Calculated properties

We ran one-shot HSE06 on r2SCAN+rVV10 orbitals and geometries on a free-standing (110) film of 6 cation layers cut from rutile (P42/mnm) TiO2 (2×1 cell, bare, doped with 1 Hf for Ti per 38 Å² cell, dopants in the outermost cation layer) (remark: not checked against measurements; one-shot gaps come out too wide in this compound; the k-mesh can miss a band edge) and found that its surface electron affinity on the side of the slab closer to the dopants is 4.57 eV, its electron affinity χ on the far side of the film is 4.36 eV and its calculated band gap (counting any surface states) is 3.97 eV.
We ran r2SCAN on (111) cleavage through a layer of substitutional Nb on Rh sites in Rh (rhodium) [Fm-3m] (Nb areal density 4.0 nm⁻², i.e. 1 per 4 in-plane primitive cells, uncharged cell, interlayer spacing 2.19 Å at the cut) (remark: r2SCAN probably overstates the clean faces' magnetism) and found that its normal traction Tn at rigid opening δ = 0.25 Å is 29.4 GPa, its normal traction Tn at rigid opening δ = 0.45 Å is 35.1 GPa, its normal traction Tn at rigid opening δ = 0.49 Å is 35.2 GPa, its normal traction Tn at rigid opening δ = 0.65 Å is 33.7 GPa, its normal traction Tn at rigid opening δ = 0.9 Å is 28.4 GPa and its normal traction Tn at rigid opening δ = 1.4 Å is 16.5 GPa.
We ran r2SCAN on an O atom (bonded to 1 In and 3 Zn; 2.96 Å from the defect) at an O vacancy with one H 3.6 Å away (charge -1; as H on metal; the missing O was bonded to 2 In and 1 Zn; the metals nearest to the vacant site are In at 1.6 Å, In at 2.1 Å, In at 2.2 Å, Zn at 2.6 Å and Zn at 3.1 Å) in amorphous In-Ga-Zn-O (In:Ga:Zn = 3:1:1) (remark: such values missed their lab check; a learned potential made the glass; it may ionize in a larger cell; metals trap two of the electrons, and in HSE06 such forms are almost never as stable as charge +1) and found that its ¹⁷O NMR quadrupolar coupling parameter C_Q is -3.44 MHz and its ηQ is 0.28.
We ran HSE06-D3(BJ) on r2SCAN+rVV10 geometries on one P atom on free-standing monolayer 1H-WS2 with two S vacancies, one in each face and as close as they can be (remark: r2SCAN+rVV10 missed the one such barrier measured; bonds of the sheet break open; only between two bound sites, not for getting free; leaving the opening costs more; partly strain, at r2SCAN+rVV10's lattice constant) and found that its barrier height for translocation through the sheet starting from where it lands is 2.36 eV.
When Hf_Si near the o-Hf0.5Zr0.5O2(100)/a-SiO2 interface (interface 2, depth 1.2 Å into a-SiO2, 4 oxygen neighbors) is calculated with HSE06 (remark: one site in one model; a metastable level; its rebonding leaves an atom further out short of a bond; this method missed its lab check; includes rebonding), the ε_vert(+1 → 0) − E_VBM(orthorhombic Hf0.5Zr0.5O2) is 2.76 eV, the energy gained by relaxing the defect in charge state 0 from the geometry of charge state +1 is 1.93 eV and the ΔQ between the relaxed geometries of charge states +1 and 0 is 8.4 amu^½ Å.
We ran RPBE + harmonic transition-state theory on rescaled rev-vdW-DF2 geometries and vibrations on outward diffusion of S at the Ta(110) surface (1.6 S atoms/nm², from its most stable site up to 2.15 Å deep to that on the surface) (remark: not checked against measurements; a host atom moved far off its site; the saddle leads to a state with a displaced host atom) and found that its log₁₀ rate constant (s⁻¹) at 200 °C is 10.4, its log₁₀ rate constant (s⁻¹) at 300 °C is 10.9 and its log₁₀ rate constant (s⁻¹) at 400 °C is 11.2.
We ran RPBE//r2SCAN+rVV10 on the reaction H(g) + Cl* → HCl(g) (abstraction by a radical) at a surface Si atom on 3C-SiC(001)-2×1 with H on all other surface sites (H bonded to a neighbouring Si, A = 1.52 nm² per cell) (remark: not checked against measurements) and found that its adsorption energy prior to reaction, negative for binding is 0.04 eV, its ΔE_rxn from the separated reactants to the separated products is -0.52 eV, its E_rxn with the gaseous product still adsorbed, relative to the separated reactants is -0.48 eV and its E_des of the gaseous product is -0.04 eV.
We ran rev-vdW-DF2 on Re_6 cluster on monolayer WS2 (putative global minimum, unreacted with the surface) (remark: the same calculation in r2SCAN+rVV10 missed its lab check; rests on an intact structure that is metastable against reacting with the surface) and found that its splitting energy into 4-atom + 2-atom adsorbed clusters is 5.62 eV and its splitting energy into 3-atom + 3-atom adsorbed clusters is 6.03 eV.
When an O atom (bonded to 2 In and 1 Zn at 1.97 to 2.06 Å) in amorphous In-Ga-Zn-O (In:Ga:Zn = 5:1:6) (non-defective cell, melt-quench realization 7) is calculated with r2SCAN (remark: such values missed their lab check; a learned potential made the glass), the ¹⁷O NMR quadrupolar coupling parameter C_Q is 6.32 MHz and the ηQ is 0.27.
We ran r2SCAN on InN (indium nitride) [P63mc] (B4 structure, tensile axis ∥ [2-1-10], uniaxial stress state) and found that its transverse strain ε⊥ orthogonal to [0001] and the load under an applied tensile strain of 15% is -6.8 %, its transverse strain ε⊥ orthogonal to [0001] and the load under an applied tensile strain of 17.5% is -8.2 %, its transverse strain ε⊥ orthogonal to [0001] and the load under an applied tensile strain of 18.7% is -9.2 % and its transverse strain ε⊥ orthogonal to [0001] and the load under an applied tensile strain of 20% is -10.4 %.
We ran one-shot HSE06 on r2SCAN+rVV10 orbitals and geometries on a free-standing (101) slab of tetragonal (P42/nmc) HfO2 with 6 cation layers (indexed on a 3.6 × 3.6 × 5.2 Å cell, with 2 H2O taken up on each face, doped with 2 Al for Hf and 1 O vacancy per 45 Å² cell, dopants in the second cation layer at the face with the lower vacuum level before doping) (remark: the same calculation in r2SCAN+rVV10 missed its lab check; includes the doped film's leaving its phase) and found that its E(Al in the given layer) − E(Al at the film center) is -0.065 eV per Al.
We ran HSE06 (partly with r2SCAN force constants) + T-matrix on substitutional zinc on the indium site (ZnIn) in c-indium oxide (C2-symmetric In site, neutral, 1 unpaired electron) (remark: not checked against measurements; leaves out scattering by the defect's spin or reorientation; the change in the bonds probably reaches beyond the atoms calculated) and found that its ν_res, lowest resonant scattering frequency of phonons, sharp or broad, from phase shifts is 3.0 THz.